Simulation summary

| formula | symmetry | case | method | remark | result | lab value |
|---|---|---|---|---|---|---|
| rock-salt TiN | - | (110) facet, 4.5 Å thick film | DFT-PBE | doubtful: it includes the strain energy of another functional's geometry | E_surf 2.82 J/m^2 | - |
| MnCoPtNi | - | film with its surfaces parallel to the (110) planes, ≈8-Å-thick layer, indices in the ordered crystal's lattice basis | DFT-PBEsol | - | work function 5.03 eV | - |
| LiNbO3 | C2/c | - | DFT-r2SCAN | - | formation energy from the elements -2.74 eV atom⁻¹ | LiNbO3 (R3c): formation enthalpy -1338 kJ/mol, or -2.774 eV/atom |
| zinc-blende TaC | - | (110) facet, 13.6 Å thick film | DFT (LDA) | - | calculated Eg 0.00 eV | - |
| ordered In0.5Sc0.25Al0.25N | Cm | (010) facet, 8.6 Å thick film | DFT-PBE | - | calculated lowest direct band-gap energy E_dir 1.069 eV | - |
| cubic Laves phase TaCo2 | - | cobalt-site zinc, 1 in every 16 substituted | DFT-PBE | - | ΔE_sub 0.38 eV | - |
| B20 PtAl | P213 | - | DFT-PBEsol | - | mean atomic volume 14.4 Å³/atom | - |
| ordered W0.25Mo0.75Te2 | P-6m2 | tellurium-site iodine (site 4 of 4), 1 in every 24 substituted | LAK | - | calculated largest spacing between adjacent energy levels near the Fermi level 0.702 eV; calculated highest occupied to lowest unoccupied eigenvalue gap 0.000 eV | - |
| CsMnCl3 | R3m | neutral chlorine vacancy (site 1 of 3), simulation box of 30 atoms | DFT-PBEsol | - | avg. 1NN radial relaxation around the defect (+ outward, − inward) 0.276 angstrom; maximum host-atom displacement Δr_max 0.333 angstrom | - |
| TaSnSe4 | P2/m | sheet, 2 layers | vdW-DF-C09 | - | work function 5.63 eV | - |
| AgBiS | Pnma | - | PET-MAD-S 1.6 (machine-learned potential) | - | mean atomic volume 28.2 Å³/atom | - |
| chalcopyrite ZnSnP2 | I-42d | - | PET-OMat-S (machine-learned potential) | - | mean atomic volume 23.2 Å³/atom | - |